Computed values

tristrontium diarsenide (P-3m1) was studied in PET-OMAD-S (machine-learned potential), where its elastic constant C44 equals 27.66 GPa, its Poisson's ratio (Hill average) equals 0.298, its longitudinal speed of sound in a polycrystal equals 3.487 km/s, its transverse speed of sound in a polycrystal equals 1.870 km/s and its elastic Debye temperature equals 196.8 K.
Gd3RhZn2 (P4/mmm) was studied in PET-OMat-S (machine-learned potential), where its elastic constant C44 equals 17.55 GPa, its Poisson's ratio (Hill average) equals 0.356, its longitudinal speed of sound in a polycrystal equals 3.190 km/s, its transverse speed of sound in a polycrystal equals 1.509 km/s and its elastic Debye temperature equals 178.4 K.
Co2SnGe2 (P-3m1) was studied in PET-OMat-S (machine-learned potential), where its elastic constant C44 equals 41.43 GPa, its Poisson's ratio (Hill average) equals 0.360, its longitudinal speed of sound in a polycrystal equals 4.474 km/s, its transverse speed of sound in a polycrystal equals 2.093 km/s and its elastic Debye temperature equals 280.1 K.
Within SevenNet-l3i5 (machine-learned potential), Hf2Zr2CN3 (P3m1) is found to have an elastic constant C44 of 102.6 GPa, a Poisson's ratio (Hill average) of 0.287, a longitudinal speed of sound in a polycrystal of 6.410 km/s, a transverse speed of sound in a polycrystal of 3.500 km/s and an elastic Debye temperature of 503.5 K.
HfMo5Ge2 (P-4m2) was studied in MACE-MPA-0 (machine-learned potential), where its elastic constant C44 equals 78.70 GPa, its Poisson's ratio (Hill average) equals 0.326, its longitudinal speed of sound in a polycrystal equals 6.033 km/s, its transverse speed of sound in a polycrystal equals 3.065 km/s and its elastic Debye temperature equals 406.8 K.
In4PAs2Sb (P-42m) was studied in GGA-PBEsol, where its elastic constant C44 equals 33.18 GPa, its Poisson's ratio (Hill average) equals 0.298, its Vickers hardness (empirical estimate) equals 3.805 GPa, its longitudinal speed of sound in a polycrystal equals 4.006 km/s, its transverse speed of sound in a polycrystal equals 2.150 km/s and its elastic Debye temperature equals 232.6 K.
Within Stillinger-Weber (force field), Zn8S3SeTe4 (P3m1) is found to have an elastic constant C44 of 28.14 GPa, a Poisson's ratio (Hill average) of 0.327, a longitudinal speed of sound in a polycrystal of 5.209 km/s, a transverse speed of sound in a polycrystal of 2.642 km/s and an elastic Debye temperature of 303.2 K.
AgGa3As2S2 (P-4m2) was studied in PET-MAD-S 1.6 (machine-learned potential), where its elastic constant C44 equals 29.70 GPa, its Poisson's ratio (Hill average) equals 0.310, its longitudinal speed of sound in a polycrystal equals 4.482 km/s, its transverse speed of sound in a polycrystal equals 2.352 km/s and its elastic Debye temperature equals 278.1 K.